Simulation summary

A (01-11) slab of O$_2$Pr$_2$S in P-3m1, trigonal was studied in r2SCAN, where its E$_{surf}$ equals 0.7 J m⁻².
A (20-1) slab of LaS$_6$Y$_3$ in P2$_1$/m, monoclinic was studied in r²SCAN+rVV10, where its E$_{surf}$ equals 0.8 J m⁻².